{"compound": "WMo2", "space_group": "Cmmm, no. 65", "method": "DFT (PBEsol)", "computed band gap [eV]": 0.00}
{"compound": "ordered Ga0.5Al0.5N", "space_group": "P3m1, no. 156", "system": "Ge_N center (site 6 of 6), substituted fraction x = 1/24", "method": "DFT (PBEsol)", "computed gap between filled and empty levels [eV]": 0.000}